DFT results

When TlGaBi2 in P4/mmm is calculated with optB86b-vdW, the density of states within about 0.2 eV of the Fermi level is 0.448 states/eV per atom. When TaRuCoAl in P4mm (at 6 GPa) is calculated with r2SCAN, the density of states within about 0.2 eV of the Fermi level is 0.506 states/eV per atom and the mean Fermi velocity is 3.533 10⁵ m/s. When FeCuMn4O8 in F-43m is calculated with PBEsol (remark: not the ground state), the formation energy is -1.50 eV per atom. We ran rSCAN on Al5BN6 in P3m1 and found that its mean electron effective mass is 0.34 electron masses. We ran MACE-MPA-0 (machine-learned potential) on OsFe5Pt2 in Cmmm and found that its shear modulus (Hill average) is 80.52 GPa, its Young's modulus (Hill average) is 211.9 GPa, its Poisson's ratio (Hill average) is 0.316, its longitudinal speed of sound in a polycrystal is 4.713 km/s, its transverse speed of sound in a polycrystal is 2.446 km/s and its elastic Debye temperature is 344.4 K. We ran PBE on InGaS3 in R-3 (-0.75% uniaxial strain along [0001]) and found that its energy relative to the unstrained cell is 0.370 meV/atom and its uniaxial stress, positive in tension is -0.762 GPa. When SnGeS2 in R3m is calculated with WC, the hole mass (harmonic mean over directions) is 0.179 m_e. In the lab, K3Sb (cubic, Fm-3m) shows a band gap of 1.4 eV (p-type). When cubic K3Sb (at 4 GPa) is calculated with HSE06@PBE, the calculated band gap is 2.60 eV.